With r²SCAN, we obtain for MoSc<sub>2</sub>O<sub>6</sub> (space group No. 136) a mean voltage with Li down to 0.05 V of 1.65 V, a capacity for Li down to 0.05 V of 571 mAh/g and a change of volume with Li down to 0.05 V of 37 %.

Calculations on TiZrSe<sub>4</sub> (space group No. 10) with r2SCAN+rVV10 yield a mean voltage with Li down to 0.05 V of 1.05 V, a capacity for Li down to 0.05 V of 471 mAh/g and a change of volume with Li down to 0.05 V of 77 %.

Calculations on CrNi<sub>2</sub>S<sub>4</sub> (space group No. 74) with r²SCAN yield a mean voltage with Li down to 0.05 V of 1.66 V, a capacity for Li down to 0.05 V of 720 mAh/g and a change of volume with Li down to 0.05 V of 95 %.